Computed values

LDA run on a bilayer of GaSe-type Ga2SeTe (Te-Ga-Ga-Se from the bottom) on GaSe-type Ga2SeTe (Se-Ga-Ga-Te from the bottom) in AbbA BaaB stacking, sites lettered from the bottom, anions in capitals (remark: not checked against measurements) finished: interlayer spacing between the facing atomic planes = 3.340 Å, interlayer shear mode of rigid layers = 14.7 cm-1, interlayer breathing mode of rigid layers = 25.1 cm-1
LDA run on monolayer HfSSe on monolayer HfSe2, Se-Hf-S from the bottom, in AbC AbC stacking, sites labeled bottom to top, uppercase for anions and lowercase for cations, strained to the same lattice parameter (remark: not checked against measurements; rough, as the gap is nearly or fully closed) finished: interlayer spacing between the facing atomic planes = 2.852 Å, electrostatic potential step (vacuum above minus below) = 60.9 mV, interlayer shear mode of rigid layers = 18.3 cm-1, interlayer breathing mode of rigid layers = 32.9 cm-1